Calculated properties

crystal & space group & functional & D(E) averaged from about 0.2 eV below to about 0.2 eV above E$_F$ [states/eV per atom] \\
\hline
Au$_3$In$_2$Sb$_5$ & R3m & r²SCAN & 0.559 \\